crystal & case & method & remark & core-level Zn 2p3/2 binding energy (from the vacuum level of the adsorbate-free surface, calibrated to one measured line) [eV] \\
\hline
hydroxylated wurtzite ZnO(0001) (5.6 bridging OH/nm²) & surface Zn atom (bonded to 3 O, and to Cl of the adsorbate; 1.3 Å below the adsorbate-free surface's top heavy atom) beside reacted SiHCl3 (split into Cl2HSi (on O) and Cl (on Zn)), surface coverage 0.92 nm⁻² & HSE06 ΔSCF on r2SCAN+rVV10 geometries & its lab check passed, but had no case like this; the slab has an unscreened polarization field; the slab's own field lowers the top's lines by roughly 0.2 eV against the substrate's; its calibration, in a metal, may not carry over; other products may be lower & 1024.14 \\